Computed values

DFT-r2SCAN predicts that an In atom (bonded to 5 O; 3.87 Å from the defect) at an O vacancy holding one H (charge +1; as H on metal; the missing O was bonded to 1 In, 2 Ga and 1 Zn; nearest metals Ga at 1.8 Å, Zn at 2.1 Å, In at 2.3 Å, Ga at 2.3 Å and Ga at 3.4 Å) in amorphous InGaZnO4 (a-InGaZnO4) (remark: such values missed their lab check, which had only other elements; a learned potential made the glass) has a quadrupole coupling C_Q of ¹¹⁵In of -270 MHz and a field-gradient asymmetry η of 0.67.

HSE06 on r²SCAN geometries gives an In atom (bonded to 4 O; 3.92 Å from the defect) at interstitial H (charge -1; as a hydroxyl; nearest metals Ga at 2.4 Å, In at 2.5 Å, Ga at 3.0 Å, In at 3.3 Å and Ga at 3.3 Å) in amorphous In-Ga-Zn oxide (In:Ga:Zn = 1:2:1) (remark: such values missed their lab check, which had only other elements; a learned potential made the glass; metals trap two of the electrons, and in HSE06 such forms are almost never as stable as charge +1; includes a lasting rearrangement of the glass) a quadrupole coupling C_Q of ¹¹⁵In of -274 MHz.

DFT-r2SCAN predicts that an In atom (bonded to 5 O; 2.61 Å from the defect) at interstitial H (charge +1; as a hydroxyl; nearest metals In at 2.6 Å, In at 2.6 Å, In at 2.8 Å, In at 2.8 Å and In at 3.5 Å) in amorphous In2O3 (remark: such values missed their lab check, which had only other elements; a learned potential made the glass; the sign means little, as η is near 1) has a quadrupole coupling C_Q of ¹¹⁵In of -262 MHz and a field-gradient asymmetry η of 0.97.

HSE06 on r²SCAN geometries predicts that an In atom (bonded to 5 O; 2.23 Å from the defect) at an O vacancy (charge +2; the missing O was bonded to 3 In and 1 Zn; nearest metals Zn at 2.1 Å, In at 2.2 Å, In at 2.8 Å, In at 2.9 Å and Ga at 3.1 Å) in amorphous In-Ga-Zn oxide (In:Ga:Zn = 2:1:1) (remark: such values missed their lab check, which had only other elements; a learned potential made the glass; includes a lasting rearrangement of the glass) has a quadrupole coupling C_Q of ¹¹⁵In of 244 MHz.